PET-OMat-S (machine-learned potential) gives sodium gold cadmium germanide (NaAu2CdGe2) [Imm2] a formation energy per atom of -0.17 eV atom⁻¹.
vdW-DF-cx gives Nb2Br7Cl [Cm] an atomic volume of 26.7 A^3/atom.
PBEsol predicts that bromine at the selenium position (Br_{Se}) in pyrite-type osmium diselenide (1 in 16) has an energy of substitution of 1.11 eV.
PBEsol gives Cd3Zn3Se3Te2S [Cm] a formation energy per atom of -0.54 eV atom⁻¹.
PBE predicts that a (110) slab of ruthenium cobalt silicide (RuCoSi4) [C2/m] (3.6 Å film) has a workfunction of 4.65 eV.
PBE predicts that the (001) surface of rock-salt NbC [Fm-3m] (11.1 Å film) has a density of states N(E) averaged over approximately E_F ± 0.2 eV of 0.362 states/eV per atom.
r2SCAN gives selenium at the carbon position (Se_{C}) in Hf4C3N [Pm-3m] (1 in 12) (remark: doubtful) an energy of substitution of 2.31 eV.
r2SCAN gives TaNb3AsP3 [Cm] a density of states N(E) averaged over approximately E_F ± 0.4 eV of 0.219 states/eV per atom and an excess enthalpy over a mechanical mixture of Cm Nb4AsP3 and Cm Ta4AsP3 of -0.340 meV/atom.